compound & space group & system & method & remark & result \\
\hline
In-Zn-O in the amorphous phase (In:Zn at. ratio 1:2) & - & Zn atom (neighbours O at 1.87, 1.88 and 1.93 Å; nearest metal Zn at 2.88 Å; 2.32 Å from the defect) at an O vacancy (charge +2; the missing O was bonded to 4 Zn; nearest metals Zn at 2.0 Å, Zn at 2.1 Å, Zn at 2.3 Å, Zn at 2.5 Å and Zn at 3.5 Å) & r2SCAN & not checked against measurements; a learned potential made the glass; includes a lasting rearrangement of the glass; without the cell's charged background, about 0.2 eV higher per unit of positive charge; with the core hole its sign may differ & initial-state zinc 1s core-electron binding energy minus its mean value in the film without defects 1.07 eV; Zn 1s binding energy shift in the initial-state approximation, relative to the same atom without the defect 1.16 eV \\
otherwise Cl-saturated Ge(001)(2×1) & - & reaction Cl* + H* → HCl(g) (recombinative desorption) at the two atoms of one dimer (Ge-Cl and Sn-H), 2.56 nm² supercell & rev-vdW-DF2//r²SCAN+rVV10 & r2SCAN+rVV10 missed its lab check on barriers & activation energy 1.13 eV; E$_b$,rev referenced to the adsorbed products 0.71 eV; effective energy barrier including the desorption step (largest climb from any state to any later state) 1.13 eV \\
monoclinic HfO$_2$ & P2$_1$/c & titanium atom occupying a hafnium lattice site adjacent to a lutetium atom occupying a hafnium lattice site (Ti$_{Hf}$–Lu$_{Hf}$), charge 0, spin 1/2, about C1 symmetry, nucleus: Ti with 7 O at 1.82 to 2.24 Å, part of the defect, 2.08 Å from the atom with the most spin & HSE06 & transition-metal guests' couplings missed their lab check; much of the isotropic part may be the PAW potential's error; the orbital term is left out, and may be large & ⁴⁷Ti principal hyperfine coupling constant (smallest in magnitude) 2.74 MHz; ⁴⁷Ti principal hyperfine coupling constant (intermediate in magnitude) 3.41 MHz; principal value of A(⁴⁷Ti) with the largest magnitude 3.63 MHz; core-polarization (CP) term of the ⁴⁷Ti contact hyperfine interaction -1.79 MHz \\
O vacancy with added H near the interface of amorphous HfO$_2$ on monolayer MoS$_2$ & - & depth in a-HfO$_2$ = 1.1 Å, relative to interface 1 & r²SCAN+rVV10 & one site in one model; shallow levels aren't counted; the passivant doesn't stay bonded at the defect; includes a wider rearrangement of the stack & charge state of lowest formation energy for E$_F$ from E$_v$ to E$_c$ of monolayer MoS$_2$ 3 e \\
hexagonal La2O3 & P-3m1 & Hf on La's site next to a vacancy of La, charge +1, spin 1/2, about C1 symmetry, nucleus: La with 7 O at 2.26 to 2.81 Å, 3.35 Å from the atom with the most spin & HSE06 & a lower, rearranged state exists; the isotropic part lacks core polarization & eigenvalue of the ¹³⁹La hyperfine interaction tensor with the smallest absolute value 2.47 MHz; lanthanum-139 principal hyperfine constant A$_2$ (second largest in magnitude) 2.73 MHz; eigenvalue of the ¹³⁹La hyperfine interaction tensor with the largest absolute value 32.2 MHz \\
α-quartz SiO2(0001) with 9.7 geminal silanols per nm² & - & reaction O-H* + InMe3 → O-InMe2* + CH4 (first ligand exchange), 1.44 nm² cell & r²SCAN+rVV10 & not checked against measurements & energy of adsorption before reaction, with negative values for bound states -0.79 eV; overall reaction energy, from separated reactants to separated products -2.08 eV; reaction energy from separated reactants to adsorbed products, before desorption -2.25 eV; desorption energy of the gaseous product 0.16 eV \\
distorted, bare (100) slab of cubic TaN & - & C atom (bonded to 2 H and 2 C; 2.9 Å above the adsorbate-free surface's top heavy atom) of intact adsorbed Ru(EtCp)2, adsorbate coverage of 0.65 per nm² & r²SCAN ΔSCF on r²SCAN+rVV10 geometries & its lab check passed, but had no case like this; the thin slab distorts; the surface is metastable, as it has a lower form; a lower magnetic state wasn't used; partly dissociated, with a bond stretched by over 18%; the slab is probably too thin, so it may be 0.4 eV off; a bond of the surface opens & C 1s binding energy (referenced to the Fermi level, calibrated to one measured line) 285.53 eV \\
Si dangling bond with three O back-bonds plus an added S atom near the interface between SiO$_2$ and Si(110) & - & depth in a-SiO$_2$ = 4.3 Å, relative to interface 2 & HISS & one site in one model; shallow levels aren't counted; a lower structure may be missing & charge state of lowest formation energy with E$_F$ at the silicon valence band edge 0.00 e; thermodynamically stable charge state for E$_F$ at the Si CBM -1 e \\
CuInP$_2$S$_6$-type monolayer of AgAlP$_2$S$_6$ & - & polarization up, relaxed from polar initial positions & r2SCAN & the same calculation in r2SCAN+rVV10 missed its lab check; it has no polar well & vertical position of the mobile cation relative to the layer centre (positive up) 0.001 angstrom \\
amorphous In-Ga oxide (In:Ga = 1:1) & - & O atom (bonded to 1 In and 2 Ga at 1.85 to 2.07 Å), defect-free, quenched sample 6 & HSE06 on r²SCAN geometries & such values missed their lab check; a learned potential made the glass & ¹⁷O quadrupolar coupling constant C_Q 4.80 MHz \\
Ga-Zn-O in the amorphous phase (Ga:Zn at. ratio 5:1) & - & Ga atom (bonded to 5 O; 3.72 Å from the defect) at interstitial H (charge -1; as H on metal; nearest metals Ga at 1.7 Å, Ga at 1.9 Å, Ga at 2.7 Å, Ga at 3.3 Å and Ga at 3.4 Å) & HSE06 on r²SCAN geometries & such values missed their lab check; a learned potential made the glass; usually not the lowest form at this charge & NQCC C_Q for Ga-71 -10.8 MHz \\
second reaction intermediate of Hf-O bond breaking in the wet etching of HfO$_2$ by aqueous HF$_2$⁻ (cluster model HfF$_3$-OHf(OH)$_3$) & - & 3 further explicit waters, etchant at 1 mol/L, a path on which the metal first binds the new group; at this point: with the bond whole and a new group other than water on the metal & B3LYP-D4/C-PCM & - & Hf–O(leaving group) distance 2.184 angstrom \\
ionization equilibrium [As(C$_2$O$_4$)(OH)] + H$_2$O ⇌ H⁺ + [As(C$_2$O$_4$)(OH)$_2$]⁻ in water & - & ligand, in any protonation state: oxalate & ωB97M-V/C-PCM//B3LYP-D4 with no outer waters and a literature proton hydration energy & the same calculation in ωB97M-V/SMD missed its lab check & pKa (25 °C) -0.9 \\
ligand-exchange intermediate for Ta(CH$_3$O)$_5$(g) + SiH$_2$Cl$_2$(g) → Ta(CH$_3$O)$_4$Cl(g) + SiH$_2$ClOCH$_3$(g) & - & total spin 0, having both the existing and the new bonds & ωB97M-V//ωB97X-D3(BJ) & not checked against measurements & enthalpy at 298 K with respect to the infinitely separated reactants -43.3 kJ mol⁻¹ \\
vapor-phase oxidative addition (OA) step Pt(CH$_3$)$_2$(CO)$_2$ + HI → PtH(CH$_3$)$_2$I(CO)$_2$ & - & - & ωB97X-D3(BJ) & the path may end in a higher isomer of the product & Pt Hirshfeld charge (product) 0.39 e \\
oxygen-vacancy–hydrogen complex near the interface of an amorphous Hf$_{0.5}$Zr$_{0.5}$O$_2$ film on amorphous SiO$_2$ & - & depth in a-Hf$_{0.5}$Zr$_{0.5}$O$_2$ = 1.2 Å, relative to interface 1 & HSE06 & one site in one model; a metastable level; the passivant doesn't stay bonded at the defect; this method missed its lab check & (+2/+1) charge transition level above the VBM of amorphous Hf$_{0.5}$Zr$_{0.5}$O$_2$ 1.68 eV \\
rutile TiO2 & P42/mnm & Cr on Ti's site, charge -1, spin 3/2, about D2h symmetry, nucleus: Cr with 6 O at 1.98 to 2.00 Å, part of the defect and with the most spin & DD-PBE0 on HSE06 geometries & - & net spin within the atom's Voronoi cell 2.769 electrons \\
an extra Mo atom in amorphous CaMgSi2O6 & - & mean over cells' lowest sites & PBEsol on r²SCAN geometries & not checked against measurements; a learned potential made the glass & transition level (4+/3+) above E$_v$ 1.05 eV; transition level (3+/+) above E$_v$ 2.56 eV; donor level (+/0) above E$_v$ 3.23 eV \\
amorphous Ga-Zn oxide (Ga:Zn = 2:1) & - & Ga atom (neighbours O at 1.88, 1.89 and 1.98 Å; H at 1.55 Å; nearest metal Ga at 3.02 Å; 1.55 Å from the defect) at interstitial H (charge -1; as H on metal; nearest metals Ga at 1.6 Å, Ga at 3.3 Å, Ga at 3.4 Å, Ga at 3.5 Å and Ga at 3.5 Å) & LAK ΔSCF on r²SCAN geometries & not checked against measurements; a learned potential made the glass; usually not the lowest form at this charge; without the cell's charged background, about 0.2 eV higher per unit of positive charge & ΔBE(Ga 2p) relative to the Ga mean in the defect-free film 0.13 eV \\
atomic I adsorbed on Ni/Si-terminated NiSi(111) precovered with 1.9 dmap per nm² & - & 1.54 nm² cell, dmap: 1-dimethylamino-2-propoxide & r²SCAN+rVV10//rev-vdW-DF2 & the same calculation in rev-vdW-DF2 missed its lab check on clean surfaces; the layer has a lower arrangement that the search missed & adsorption energy E$_{ads}$ (negative = bound) -3.03 eV \\
Ca-substituted perovskite SrHfO$_3$ (4 Ca on Sr sites per 8 formula units) & - & single SQS realization in space group Pm, no external stress, a ≤ b ≤ c in the pseudocubic frame & LDA & the same calculation in r2SCAN+rVV10 missed its lab check; the perovskite cell's tilts and polarity may come from its cation order & frequency of the soft mode polarized along c 190 cm⁻¹; soft-mode fraction of the ionic dielectric constant along c 0.10 \\
N substituting for O near the SiO$_2$/Al$_{0.25}$Ga$_{0.75}$N interfaces on both polar faces & - & Al$_{0.25}$Ga$_{0.75}$N(000-1) N-face/amorphous SiO$_2$, interface 2, 2.1 Å into the SiO$_2$, site with 1 Ga + 1 Si nearest neighbours & TASK & one site in one model; the same calculation in HSE06 missed its lab check & E$_t$ − E$_v$ (+2/+1), Al$_{0.25}$Ga$_{0.75}$N 0.33 eV; E$_t$ − E$_v$ (+1/0), Al$_{0.25}$Ga$_{0.75}$N 0.86 eV; E$_t$ − E$_v$ (0/-1), Al$_{0.25}$Ga$_{0.75}$N 1.81 eV \\
wurtzite GaN & P63mc & Pt on Ga's site, charge +2, spin 1/2, about Cs symmetry, nucleus: Ga with 4 N at 1.92 to 1.97 Å, 3.29 Å from the atom with the most spin, mean of 2 alike & PBEsol on HSE06 geometries & rough, as it's sensitive to the k-mesh; the isotropic part lacks core polarization & ⁶⁹Ga isotropic hyperfine coupling 6.67 MHz; Ga-69 dipolar hyperfine constant A$_{dip}$ (A∥ = A$_{iso}$ + 2A_dip) 4.52 MHz \\
NH$_2$/H-terminated AlN(10-10) (one NH$_2$ on each top-layer Al, one H on each top-layer N) & - & Hf atom (bonded to 4 N, and to N of the surface) of intact adsorbed Hf(NMe2)4, adsorbate coverage of 1.08 per nm² & r²SCAN+rVV10 & - & shortest Hf-N bond distance 2.04 angstrom; maximum Hf–N bond length 2.08 angstrom; Hf–N(surf) bond length 2.64 angstrom; height z (z = 0 at the top heavy atom of the adsorbate-free surface) 2.7 angstrom \\
reaction IrCp(CO)2* → Ir(cyclo[CCHCHCHCH])(CO)2* + H* on Ir(111) & - & - & harmonic transition-state theory on RPBE//rev-vdW-DF2 & an adsorbate's ring lies on the surface, and has nearly left its metal & lg(k$_{fwd}$/s⁻¹) at 200 °C 7.2; lg(k$_{fwd}$/s⁻¹) at 300 °C 8.3; lg(k$_{fwd}$/s⁻¹) at 400 °C 9.1; common logarithm of the rate constant of the back reaction in s⁻¹ per site, at 300 °C and unit coverages 4.1 \\
layered hexagonal AlN alloyed with Sr and Si (8.33% and 8.33% of the cation sublattice, respectively), flat layers imposed & - & fully relaxed, single Al$_{40}$Sr$_4$Si$_4$N$_{48}$ SQS & HSE06 on r²SCAN+rVV10 geometries & not checked against measurements & ΔE$_{VBM}$ with respect to the wurtzite phase (aligned at anion sites) 0.41 eV; lowest unoccupied level relative to that of the wurtzite phase, aligned at the anions 0.14 eV \\
clean (111) surface of copper & - & Ni atom (bonded to 4 C, and to 3 Cu of the surface) of intact adsorbed Ni(CO)4, adsorbate coverage of 1.14 per nm² & r²SCAN on r²SCAN+rVV10 geometries & - & net Bader charge of the nickel atom in the ground state 0.44 e; net Bader charge of the core-ionized nickel atom, core-hole charge included 0.54 e; increase in the adsorbate's Bader electron population with the core hole (an overestimate of the charge transfer) 0.86 \\
bare, unpassivated (-111) surface of the monoclinic polymorph of ZrO$_2$ & - & N atom (bonded to 2 C and Zr, and to Zr of the surface; one of 2 alike) of intact adsorbed Zr(NEtMe)4, adsorbate coverage of 0.75 per nm² & HSE06 ΔSCF on r²SCAN+rVV10 geometries & not checked against measurements & shift in nitrogen 1s binding energy from that of nitrogen bonded to 2 C and Zr in gaseous tetrakis(ethylmethylamino)zirconium -0.09 eV \\
gas-phase abstraction Si(CH3)3(N(CH3)2) + F → Si(CH2)(CH3)2(N(CH3)2) + HF & - & - & ωB97X-D3(BJ) & - & reacting C-H bond length in reactant 1 1.10 angstrom; Mayer bond order of the reacting C-H bond in the first reactant 0.92; Hirshfeld atomic charge of the carbon at the reaction centre in the first reactant -0.24 e \\
C-type (bixbyite) In$_2$O$_3$(111) without adsorbates & - & F atom (bonded to In of the surface) of reacted ClF3 (split into ClF2 (on In and O) and F (on In)), adsorbate coverage of 0.56 per nm² & r²SCAN ΔSCF on r²SCAN+rVV10 geometries & not checked against measurements; other products may be lower & F 1s core-electron binding-energy shift relative to molecular ClF$_3$ in the gas phase, F bound to Cl, mean over 3 atoms -4.22 eV; initial-state contribution to the F 1s core-level shift relative to F bonded to Cl in gaseous ClF$_3$, a mean over 3 such atoms -2.47 eV; final-state relaxation contribution to the F 1s core-level binding-energy shift vs. gaseous ClF$_3$ (F bonded to Cl, mean over 3 such atoms) -1.75 eV \\
cubic Y$_2$O$_3$ & - & nitrogen atom occupying an oxygen lattice site adjacent to a fluorine atom occupying an oxygen lattice site (N$_{O}$–F$_{O}$), charge -1, spin 1/2, about C1 symmetry, nucleus: Y with 6 O at 2.24 to 2.38 Å, 3.82 Å from the atom with the most spin & HSE06 & hardly checked against measurements for such a metal; this charge is never the stable one; the orbital term is left out, and may be large; the isotropic part lacks core polarization & isotropic part of the ⁸⁹Y hyperfine tensor -24.7 MHz; ⁸⁹Y dipolar hyperfine coupling constant T (A∥ = A$_{iso}$ + 2T) -2.84 MHz \\
Ag_2/β-Si$_3$N$_4$(10-10), NH$_2$ density 4.5 nm⁻², NH density 4.5 nm⁻² & - & most stable configuration found, no reaction with the surface & r²SCAN+rVV10 & this method missed its lab check; may include a change of the surface itself & energy gain per atom on clustering of isolated adatoms (positive if clustering is favorable) 1.08 eV; reaction energy for cluster(N) → cluster(N−1) + isolated adatom, all adsorbed 2.16 eV; E/atom above the bulk metal 1.37 eV; cohesive energy per atom of the adsorbed cluster, including its bonding to the surface, vs. free atoms (positive = bound) 1.80 eV \\